Computed values

Task: estimate the DFT-HSE06 result for CsFeCl3·2H2O (Pcca, No. 54).
Answer: electronic part of the relative permittivity (εel) 2.68, index of refraction 1.64, birefringence magnitude 0.088, sub-gap reflectivity R 0.058 and optical polarizability 15.9 Å³ per formula unit

Task: estimate the DFT-r2SCAN result for AlBa3O4 (Pnma, No. 62) (T = 300 K).
Answer: intragrain lattice thermal conductivity along a for a grain size of 100 nm 1.2 W/m-K, lattice contribution to the thermal conductivity along b within one grain of size 100 nm 1.3 W/m-K and grain-interior phonon thermal conductivity parallel to c at 100 nm grain size 1.1 W/m-K